Calculated properties

compound; space group; system; functional; remark; result
RhSi; Pnma; Ge_i migration, cell setting with b < a < c; RPBE on r2SCAN geometries; not checked against measurements; "diffusion barrier along [010] 0.98 eV; activation energy for migration within the (100) plane 1.24 eV; barrier to long-range 3D migration 1.78 eV; dissolution energy of Ge at the rate-limiting saddle point (reference: bulk germanium) 3.72 eV; true interstitial energy above the ground-state configuration on a host lattice site 0.98 eV; activation energy for migration as a true interstitial, with no stop on a host atom's site 0.73 eV"
aqueous [Pb(C3H2O4)2(H2O)]²⁻; -; "distorted seesaw, singlet, ligand bound by 3 carboxyl O; ligand, in any protonation state: malonate"; ωB97M-V/SMD//B3LYP-D4 with no outer waters; -; "smallest Pb–O_carboxyl WBI 0.30; Pb–O(ligand carboxyl) Wiberg bond order (max.) 0.34; Pb–O(water) Wiberg bond order 0.18"
Co; Fm-3m; kink in the step along [011] on the (100) surface, unreconstructed, from the vicinal (11 -2 1) surface with kinks 7.3 Å apart and terraces 9.0 Å wide; LDA on rescaled PBEsol geometries; the same calculation in r2SCAN+rVV10 missed its lab check; "E_kink 210 meV; estimated mean kink–kink distance for noninteracting thermal kinks at T = 25 °C 430 nm; estimated mean kink–kink distance for noninteracting thermal kinks at T = 200 °C 21 nm; estimated mean kink–kink distance for noninteracting thermal kinks at T = 400 °C 4.8 nm"
C; Fd-3m; C-site W impurity at the 90-degree Shockley partial dislocation, Burgers vector 1/6⟨112⟩, line along ⟨110⟩, glide plane (111), core structure: glide set, with the double-period reconstruction, one defect per 10.1 Å of line; r²SCAN; not checked against measurements; "charge transition level ε(+1/0) at the dislocation core, relative to the bulk VBM 0.46 eV; charge transition level ε(0/-1) at the dislocation core, relative to the bulk VBM 3.28 eV; charge transition level ε(-1/-2) at the dislocation core, relative to the bulk VBM 3.43 eV; charge transition level ε(+1/0) in the bulk, relative to the VBM 0.77 eV; charge transition level ε(0/-1) in the bulk, relative to the VBM 3.72 eV"